Computed values

LiNGeO in R-3, rhombohedral / evGW0@PBEsol / calculated smallest direct gap 3.062 eV
NaMgAsI6 in P312, trigonal / PBEsol (remark: without LO-TO splitting) / highest zone-center phonon 230 cm⁻¹
PbOsF6 in R-3m / HSE06 (remark: without LO-TO splitting) / highest zone-center phonon 638 cm⁻¹
Ta2Fe3Al in P4/mmm, tetragonal / optB88-vdW / density of states within about 0.2 eV of the Fermi level 0.682 states/eV per atom / spin polarisation near the Fermi level 64.18 % / largest spin moment on one atom 0.974 μB